Computed values

* reaction Co(acac)3* → Co(CH3C(O)CHC(CH2)O)(acac)2* + H* on Al/Co-terminated CoAl(110), acac: acetylacetonate: harmonic transition-state theory on RPBE//rev-vdW-DF2 (remark: close to its periodic image, so may depend on the cell's size) log10 of the backward rate constant in s⁻¹ (300 °C, per site at unit coverages) 10.8
* clean Si(100)-p(2×2) with buckled dimers, Br atom (in Br3Ti; bonded to Ti, and to Si of the surface; one of 2 alike) of reacted TiBr4 (split into Br3Ti (on Si) and Br (on Si)), adsorption density 0.85 nm⁻²: r2SCAN ΔSCF on r2SCAN+rVV10 geometries (remark: its lab check passed, but had no case like this; other products may be lower) core-level Br 3d5/2 binding energy (from the vacuum level of the adsorbate-free surface, calibrated to one measured line) 74.92 eV
* low-density amorphous InGaZnO4 (5.53 g/cm³), Zn atom (bonded to 5 O at 1.94 to 2.18 Å), sample 5, generated by quenching, no defect introduced: LAK on r2SCAN geometries (remark: such values missed their lab check; a learned potential made the glass; the sign means little, as η is near 1) quadrupole coupling C_Q of ⁶⁷Zn -19.0 MHz
* amorphous SiO2 surface with an OH density of 4.1 nm⁻², reaction O-H* + HfCl4 → O-HfCl3* + HCl at a full inhibitor layer of trimethoxy(propyl)silane (bound by Si(nPr)(OMe)3 + H* → SiC5H13O2* + CH4O; 2.8 per nm²), less one molecule per cell,, surface cell area 1.45 nm², p = 10 Pa: transition-state theory on ωB97M-V//r2SCAN+rVV10 (remark: not checked against measurements; an unconfirmed saddle; one patch of a glass that a learned potential made; the slab has a lower form; with estimated vibrations) Arrhenius activation energy of the reaction from the adsorbed state (250 °C) 0.53 eV, log10 of the rate constant of the reaction from the adsorbed state in s⁻¹ (250 °C) 8.1, log10 of the reverse rate constant in s⁻¹ (250 °C) 9.5, log10 of the reaction probability per collision (250 °C) 0.0